At the r2SCAN+rVV10 level, the P21/c monoclinic phase of Hf₀.₅Zr₀.₅O₂ with Ho dopants at 12.5% of cation sites and charge-neutralizing O vacancies at 3.12% of sites (unstressed, disorder represented by a single Hf₁₄Zr₁₄Ho₄O₆₂ quasirandom cell) shows an effective coordination number of Ho of 6.6, a mean bond length around Ho of 2.277 angstrom, an effective coordination number of Hf of 6.5, a mean bond length around Hf of 2.119 angstrom, an effective coordination number of Zr of 6.6 and a mean bond length around Zr of 2.137 angstrom.
According to HSE06 ΔSCF on r2SCAN+rVV10 geometries, a surface Hf atom (bonded to 6 O, and to Si of the adsorbate; 1.8 Å below the adsorbate-free surface's top heavy atom) beside intact adsorbed SiF2 on hydroxyl-covered monoclinic HfO₂(1̄11) with OH densities of 2.3 nm⁻² (terminal) and 2.3 nm⁻² (bridging) (adsorption density 0.76 nm⁻²) (remark: its lab check passed, but had no case like this; less sure for a transition metal in a compound) has a Hf 4f7/2 BE shift from the substrate signal of -0.15 eV.
According to optB86b-vdW on r2SCAN geometries, potassium on the titanium site in orthorhombic TiSi$_{2}$ [Fddd] (remark: not checked against measurements) has a K impurity formation energy, referenced to bulk K and bulk Ti of 7.04 eV.
According to r2SCAN+rVV10, the band of the skeletal bend at N bonded to two C and two Ru (mixed with the rock of CH3 bonded to N; skeletal bend at N bonded to two C, Ru and Ti; the higher in wavenumber of 2 such; 2 modes per cell) at the reacting site after the step Ti(NMe2)4 → Ti(NMe2)3* + NMe2* on bare (0001)-oriented Ru (lateral cell size 1.0 nm²) (remark: the product may have lower forms) has a contribution of the assigned motion to the band of 24 %.